DFT results

Task: estimate the SevenNet-0 (machine-learned potential) result for Ru2AlSi (ruthenium aluminum silicide) in No. 123 (1 + 1 superlattice).
Answer: heat of formation -0.73 eV/atom

Q: What does PW91 give for HfTi2CN2 in P-3m1?
A: The heat of formation is -1.52 eV/atom.

Task: estimate the PBEsol result for the Ru-Cu-Al compound RuCu2Al in No. 225.
Answer: heat of formation -0.02 eV/atom

Task: estimate the PBEsol result for Pb2CdS2Se in P-3m1.
Answer: heat of formation -0.52 eV/atom